First-principles data

Q: What does r²SCAN+rVV10 give for the etch reaction AgCl(s) + C2H6(g) → Ag(C2H5)(g) + HCl(g) of AgCl (bulk) in Fm-3m?
A: The energy change of the overall reaction per etched atom is 4.02 eV.

Q: What does RPBE//r²SCAN+rVV10 give for the reaction Sn* + 4 F* + 3 HCOOH(g) → Sn vacancy + SnF(HCOO)3(g) + 3 HF(g) at a top Sn atom (originally bonded to 5 O and 1 F) on SnO2(110) (rutile, fluorinated, F coverage 9.3 nm⁻²) (surface unit cell of 1.29 nm²) (remark: r2SCAN+rVV10 missed its lab check on which materials etch; sensitive to the slab's thickness)?
A: The energy change of the overall reaction per etched atom is 2.76 eV.

Task: estimate the r²SCAN+rVV10 result for the etch reaction LaCl3(s) + CF3COOH(g) → LaCl2(CF3COO)(g) + HCl(g) of LaCl3 (bulk) in P63/m.
Answer: energy change of the overall reaction per etched atom 3.24 eV

Q: What does RPBE//r²SCAN+rVV10 give for the reaction Ca* + 2 F* + 2 SiBr4(g) → Ca vacancy + CaBr2(g) + 2 SiFBr3(g) at a top Ca atom (originally bonded to 7 F) on CaF2 surface with (111) orientation (surface unit cell of 1.52 nm²) (remark: r2SCAN+rVV10 missed its lab check on which materials etch)?
A: The energy change of the overall reaction per etched atom is 3.32 eV.

Task: estimate the ωB97M-V//r²SCAN+rVV10 result for the reaction Zr* + 4 F* + SiH4(g) → Zr vacancy + ZrHF3(g) + SiH3F(g) at a top Zr atom (originally bonded to 6 F; already out on the surface, 6.4 Å from its lattice site) on F-terminated m-ZrO2(-111) (18.0 F nm⁻²) (on a reconstructed surface, cell area 1.33 nm²) (remark: r2SCAN+rVV10 missed its lab check on which materials etch; the surface has many rebuilt forms, and lower ones may exist; the surface is metastable, as it has a lower form).
Answer: energy change of the overall reaction per etched atom 3.54 eV

Q: What does r²SCAN+rVV10 give for the reaction Sn* + 4 F* + 2 PEt3(g) → Sn vacancy + SnF4(PEt3)2(g) at a top Sn atom (originally bonded to 6 F) on SnF4 surface with (001) orientation (surface unit cell of 1.65 nm²) (remark: not checked against measurements)?
A: The energy change of the overall reaction per etched atom is 1.50 eV.

Task: estimate the r²SCAN+rVV10 result for the reaction Zr* + 4 F* + 4 CH4(g) → Zr vacancy + Zr(CH3)4(g) + 4 HF(g) at a top Zr atom (originally bonded to 6 F) on ZrF4 in amorphous form (surface unit cell of 1.39 nm²) (remark: this method missed its lab check on which materials etch; one site of one small amorphous model).
Answer: energy change of the overall reaction per etched atom 12.98 eV

Task: estimate the RPBE//r²SCAN+rVV10 result for the reaction Co* + 2 Cl* + CH3CN(g) → CoCl2(CH3CN)(g) at the added Co atom (originally bonded to 4 Cl) on CoCl2(10-14) + 1 CoCl2 unit (surface unit cell of 1.49 nm²) (remark: not checked against measurements; its electronic state is in doubt).
Answer: energy change of the overall reaction per etched atom -0.38 eV

Task: estimate the RPBE//r²SCAN+rVV10 result for the reaction Ga* + 3 F* + 2 SiH4(g) → Ga vacancy + GaH2F(g) + 2 SiH3F(g) at a top Ga atom (originally bonded to 5 F) on GaF3(01-12) at its fivefold site (2.01 nm² cell) (remark: r2SCAN+rVV10 missed its lab check on which materials etch).
Answer: energy change of the overall reaction per etched atom 1.17 eV

Task: estimate the HSE06-D3(BJ)//r²SCAN+rVV10 result for the reaction Sc* + 3 F* + 3 HNMe2(g) → Sc vacancy + Sc(NMe2)3(g) + 3 HF(g) at a top Sc atom (originally bonded to 5 F) on 5-fold site on the ScF3(100) surface (surface unit cell of 1.62 nm²) (remark: r2SCAN+rVV10 missed its lab check on which materials etch; includes a rearrangement of the surface; the vacancy's form may be peculiar to r2SCAN+rVV10).
Answer: energy change of the overall reaction per etched atom 9.75 eV

Task: estimate the HSE06-D3(BJ)//r²SCAN+rVV10 result for the etch reaction CuCl(s) + THF(g) → CuCl(THF)(g) of CuCl (bulk) in F-43m (remark: only r2SCAN+rVV10 has a lab check's verdict).
Answer: energy change of the overall reaction per etched atom 1.17 eV

Task: estimate the HSE06-D3(BJ)//r²SCAN+rVV10 result for the reaction Cu* + 2 Cl* + HNMe2(g) → Cu vacancy + CuCl(NMe2)(g) + HCl(g) at a top Cu atom (originally bonded to 4 Cl) on CuCl2 surface with (001) orientation (surface unit cell of 1.67 nm²) (remark: r2SCAN+rVV10 missed its lab check on which materials etch; a lower magnetic state may exist; its electronic state is in doubt).
Answer: energy change of the overall reaction per etched atom 3.81 eV